Simulation summary

compound  space group  case  functional  remark  result
SiI<sub>3</sub>N(C(CH<sub>3</sub>)(NCH(CH<sub>3</sub>)<sub>2</sub>))(CH(CH<sub>3</sub>)<sub>2</sub>) adsorbed on the (111) surface of NiSi terminated by both Ni and Si  -  -  rev-vdW-DF2  this method missed its lab check; a lower, chelated state may have been missed  adsorption energy, with more negative values meaning stronger binding -0.70 eV; E<sub>form</sub> relative to CH<sub>4</sub>, NH<sub>3</sub>, SiH<sub>4</sub>, HI and H<sub>2</sub> gases 3.38 eV
cubic Cu  #225  atomic O_ads on the (111) face, unreconstructed, with the A step (close-packed, with a square microfacet), on the vicinal (557) surface with terraces 12.4 Å wide, one O per 7.6 Å of step, with O at the step, in an fcc hollow, bonded to 2 Cu of the step's foot and 1 Cu of the terrace  PBEsol  not checked against measurements; on a coarse k-mesh; may be a saddle  site energy referenced to the most favourable position at the step 0.41 eV
substitutional Al_Hf defect at the (110) 180° domain wall of Pca2_1 Hf<sub>0.5</sub>Zr<sub>0.5</sub>O<sub>2</sub>  -  with the tetragonal pattern reversed and the polar layers in register, cations ordered in planes that alternate along c, charge -1, defect at (0.5, 0.5, 0) of the non-polar parent's cell, one defect per 74 Å² of wall, wall moving with oxygen crossing the cation plane  r2SCAN+rVV10  not checked against measurements; depends on the cell's width; uncorrected for its images' field, which can attract the wall  energy barrier for the domain wall to step through the defect in the easier direction 0.271 eV; E<sub>b</sub> (wall step through the defect, harder direction) 0.507 eV; overall activation energy for the domain wall to cross the defect, easier direction 0.457 eV; overall barrier to wall passage through the defect, higher-barrier direction 0.613 eV
Si  -  N–H complex (N<sub>Si</sub>–H<sub>i</sub>), charge 0, C3v symmetry, local vibrational mode: the 2nd highest of 3, 2-fold degenerate  r2SCAN  -  harmonic vibrational wavenumber 672 1/cm; harmonic vibrational frequency (64-site supercell, single k-point) 677 1/cm; harmonic frequency ω with nitrogen-15 substituted for the defect's nitrogen-14 atom 654 1/cm
amorphous MoO3 with 4.1 OH per nm² (a model of molybdenum's native oxide) versus amorphous SiO2 with 4.1 OH per nm²  -  initial uptake of Mo(CO)6 with no inhibitor, precursor at 10 Pa  transition-state theory on r2SCAN+rVV10 (no better than guessing on published processes)  this method missed its lab check on sticking probabilities; first steps on ideal surfaces, not a film's selectivity; one patch of a glass that a learned potential made; the slab has a lower form; this approach missed its lab check on selectivity; uptake on oxidised Mo is rough  decades of uptake selectivity, oxidised Mo over SiO<sub>2</sub>, at 150 °C -3.2; decades of uptake selectivity, oxidised Mo over SiO<sub>2</sub>, at 250 °C -2.6; decades of uptake selectivity, oxidised Mo over SiO<sub>2</sub>, at 350 °C -2.1
CuAu-I Ga<sub>0.5</sub>Al<sub>0.5</sub>As  -  Cl incorporated on the As sublattice (Cl<sub>As</sub>), an ordered alloy, with the pure elements as reservoirs  rev-vdW-DF2 with HSE06 band edges  not checked against measurements  defect formation energy at mid-gap 0.67 eV; lowest-formation-energy charge state at midgap 2 e
amorphous indium gallium oxide with an atomic In:Ga ratio of 1:2  -  O atom (bonded to 1 In and 2 Ga; 2.88 Å from the defect) at interstitial H (charge -1; as H on metal; nearest metals Ga at 1.5 Å, In at 3.0 Å, In at 3.0 Å, Ga at 3.1 Å and Ga at 3.2 Å)  r2SCAN  such values missed their lab check; a learned potential made the glass; usually not the lowest form at this charge  ¹⁷O quadrupolar coupling constant C_Q 4.82 MHz; asymmetry parameter η of the electric field gradient tensor 0.27
alpha-Al2O3  R-3c  P on O's site, net spin 0 μB at charge +5 and 1 μB at charge +4  r2SCAN  it has rearranged away from the named sites; an unsure charge correction; such energies were too low in their lab check  vertical emission energy for recombination of a conduction band electron with the defect in charge state +5 4.51 eV; E<sub>abs</sub> for electron photoemission to the conduction band from q = +4 (vertical) 7.05 eV; E<sub>em</sub> for hole capture at q = +4 (vertical, if radiative) 0.10 eV; vertical absorption energy for exciting a valence band electron to the defect at charge +5 2.64 eV
gas-phase formation of SiCl<sub>2</sub>(CH<sub>3</sub>)<sub>2</sub> and SiH<sub>2</sub>ClCH<sub>3</sub> from SiCl(CH<sub>3</sub>)<sub>3</sub> and SiH<sub>2</sub>Cl<sub>2</sub> via ligand exchange  -  -  ωB97M-V//ωB97X-D3(BJ)  -  Eckart tunneling correction factor for the highest transition state at 100 °C 1; Eckart tunneling correction factor for the highest transition state at 200 °C 1; Eckart tunneling correction factor for the highest transition state at 300 °C 1; Eckart tunneling correction factor for the highest transition state at 400 °C 1
SiGe (F-43m) with C on 1.56% of the Si sites (3.7×10²⁰ cm⁻³)  -  ordered alloy, periodic array of neutral dopants, at the undoped r2SCAN lattice, no spin-orbit coupling  r2SCAN  not checked against measurements  scattering potential of the dopant for conduction electrons (product of cell volume and r.m.s. matrix element, wave vector change 0.57 Å⁻¹, 0.04 eV from the band edge) 8 eV Å³
zinc-blende BN  -  Si incorporated on the N sublattice (Si<sub>N</sub>), charge -1, no free-carrier scattering, 1e20 defects/cm³  HSE06 (partly with r2SCAN force constants) + T-matrix and Boltzmann transport  the same calculation in r2SCAN missed its lab check on dopants that give free carriers; the defect's scattering is probably a little low  average rate of phonon scattering by defects at 3 THz 0.074 ns⁻¹; average rate of phonon scattering by defects at 4 THz 0.25 ns⁻¹; average rate of phonon scattering by defects at 6 THz 1.5 ns⁻¹; average rate of phonon scattering by defects at 8 THz 6.5 ns⁻¹; average rate of phonon scattering by defects at 12 THz 150 ns⁻¹; average rate of phonon scattering by defects at 16 THz 150 ns⁻¹
ion-pair production of [CH]⁺ and [CH]⁻ from C<sub>2</sub>H<sub>2</sub> by electron impact in the gas phase  -  parent molecule: acetylene  PBE0-D3(BJ)//ωB97X-D3(BJ)  not checked against measurements  0 K thermochemical threshold energy 19.55 eV
crystalline silicon (Fd-3m) with 7.7×10²⁰ cm⁻³ of thallium impurities occupying 1.56% of the lattice sites  -  periodic array of neutral dopants, at the undoped r2SCAN lattice, no spin-orbit coupling  HSE06 on r2SCAN geometries  not checked against measurements  hole–dopant coupling strength (RMS matrix element × cell volume, Δk = 0.58 Å⁻¹, 0.29 eV from the VBM) 150 eV Å³
cell of 16 MgO formula units in the NaCl structure with 5 Be substituting for Mg  -  one quasi-random cell, stress-free, space group P1, pseudocubic axes a ≤ b ≤ c, single domain at 0 K and fixed strain  LDA  not checked against measurements; r2SCAN+rVV10 misses the rise in permittivity seen in real (Be,Mg)O films  effective dielectric constant along the a axis over a ±1 MV/cm field range 12.8; change in a-axis polarization from 0 to 1 MV/cm for the field polarity with the smaller response 1.01 μC/cm2; a-axis stored energy density U at 1 MV/cm for the stiffer polarity 0.50 J/cm³; a-axis polarisation induced by a field of 1 MV/cm in the more polarisable sense 1.07 μC/cm2; energy-storage density W at E = 1 MV/cm (E ∥ a, softer sense) 0.54 J/cm³
amorphous SiO<sub>2</sub> with 4.1 OH groups/nm²  -  N atom (in a molecule with no bond to the surface; bonded to 3 H; accepting an H bond from O, donating an H bond to O) of intact adsorbed NH3, coverage 0.69 per nm²  PBEsol ΔSCF on r2SCAN+rVV10 geometries  not checked against measurements; one small patch, and a learned potential made the glass; the surface is metastable, as it has a lower form  ΔE<sub>B</sub>(N 1s) relative to N bound to 3 H in NH<sub>3</sub>(g) 0.07 eV
Rh on Ni's site in amorphous Ni60Nb40  -  mean over sites  PBEsol on r2SCAN geometries  the same calculation in r2SCAN missed its lab check; a learned potential made the glass; only 2 sites gave a value; sites were chosen for an easy hop of the host's atom  vacancy-mechanism activation energy referenced to Ni self-diffusion, ΔE<sub>m</sub> − E<sub>b</sub> with E<sub>b</sub> positive for attraction -0.13 eV
the gas-phase dissociative ionization e⁻ + CoF2(NH2) → CoF(NH2) + F⁺ + 2 e⁻  -  -  ωB97M-V//ωB97X-D3(BJ)  not checked against measurements  0 K thermochemical threshold energy 20.75 eV
acidic hydrolysis of the SiC or SiCO cluster model Si(OH)<sub>3</sub>-CH<sub>2</sub>CH<sub>2</sub>SiH<sub>3</sub> at its Si–C bond by H<sub>3</sub>O⁺ in the aqueous phase  -  3 further explicit waters, etchant at 1 mol/L, dissociative path  ωB97M-V/SMD//B3LYP-D4  this method missed its lab check; no saddle was found, so a constrained structure stands in for it; probably too high, as the hydronium must stay beside the bond  electronic energy of the second transition state relative to the separated reactants (Si-O forms and H transfer) 58.4 kJ/mol
cluster of 4 Ir atoms on the bare (010) surface of α-MoO<sub>3</sub>  -  lowest form found, unreacted with the surface  r2SCAN+rVV10  this method missed its lab check; rests on an intact structure that is metastable against reacting with the surface  energy gain per atom on clustering of isolated adatoms (positive if clustering is favorable) 0.49 eV; reaction energy for cluster(N) → cluster(N−1) + isolated adatom, all adsorbed 0.70 eV; ΔE per atom relative to bulk metal 2.79 eV; binding energy per atom relative to free atoms (positive = bound) 4.79 eV; fragmentation energy into adsorbed clusters of 2 and 2 atoms 0.74 eV
single Rh adatom on clean AlN(10-10)  -  -  transition-state theory on PBEsol with r2SCAN+rVV10's prefactor  the same calculation in r2SCAN+rVV10 missed its lab check on barriers  hop frequency per pathway in the easiest direction at 25 °C 36 s⁻¹; hop frequency per pathway in the easiest direction at 100 °C 5300 s⁻¹; hop frequency per pathway in the easiest direction at 250 °C 1.6e+06 s⁻¹; hop frequency per pathway in the easiest direction at 400 °C 3.6e+07 s⁻¹
c-BAs  -  As–H complex (As<sub>B</sub>–H<sub>i</sub>), in its lowest form at each charge  HSE06  a charge isn't stable at this strain; not checked against measurements  E<sub>f</sub>(ε) − E<sub>f</sub>(0) for charge state q = -1 with E<sub>F</sub> at the VBM, biaxial strain ε = +2% in the (001) plane, most favorable orientation -803 meV
cubic HfN  #225  vacancy-mediated migration of Li, on Hf's site, paired with a vacancy of Hf  RPBE on r2SCAN geometries  not checked against measurements  solute–vacancy binding energy (positive = attractive) -0.01 eV
W(110) (clean surface)  -  reaction MoF6 → MoF5* + F* at a full inhibitor layer of butanethiol (bound by BuSH → C4H9* + S* + ½ H2; 2.7 per nm²), less one molecule per cell,, 1.48 nm² cell, gas at 10 Pa  transition-state theory on rev-vdW-DF2//r2SCAN+rVV10  not checked against measurements; from a constrained structure, not a true saddle; with estimated vibrations  lg(r<sub>net</sub> / s⁻¹) per site, competing pathways excluded, T = 250 °C 4.2; lg(r<sub>net</sub> / s⁻¹) per site, competing pathways excluded, T = 400 °C 4.1; lg(r<sub>net</sub> / s⁻¹) per site, competing pathways excluded, T = 550 °C 4.1
Al–CH<sub>3</sub> bond cleavage in Al(Me-amd)(CH<sub>3</sub>)* to give Al(Me-amd)* and CH<sub>3</sub>* on the Al/Ni-terminated (110) surface of NiAl  -  Me-amd: N,N'-dimethylacetamidinate  harmonic transition-state theory on RPBE//rev-vdW-DF2  -  200 °C forward rate constant, log10(k/s⁻¹) 6.0; 300 °C forward rate constant, log10(k/s⁻¹) 7.3; 400 °C forward rate constant, log10(k/s⁻¹) 8.1; common logarithm of the rate constant of the back reaction in s⁻¹ per site, at 300 °C and unit coverages 9.2